First-principles data

At the r2SCAN+rVV10 level, the band of the antisymmetric Al-N stretch of NH bonded to three Al (mixed with the skeletal bend at NH bonded to three Al; one mode per cell) at the reacting site after the step N-H* + HfCl4 → N-HfCl3* + HCl on (101̄0) surface of AlN with one NH₂ group bonded to each outermost aluminum and one hydrogen atom to each outermost nitrogen (cell area 0.9 nm²) (remark: noisy force constants; the product may have lower forms) shows a Cartesian force constant between the bond's two atoms (along the bond) of 10.0 eV/Å².